First-principles data

Formula	Space group	System	Method	Remark	Maximum site-projected spin moment [Bohr magnetons]
VS2N3Br2	P-1	neutral S(N) center (site 2 of 3), 32-atom host supercell	r2SCAN	doubtful: differences from other cells or methods may come from unequal k-meshes, smearings or other settings	0.947